{"formula": "Cl-decorated Σ13(510)/[001] STGB in bcc-Mo", "case": "on Mo sites, solute coverage 1.32 atoms/nm²", "xc": "r²SCAN", "shortest Cl-Mo distance [Å]": 2.33, "Bader charge of the Cl solute [e]": -0.80, "expansion normal to the boundary, relative to the clean one [Å]": 0.03}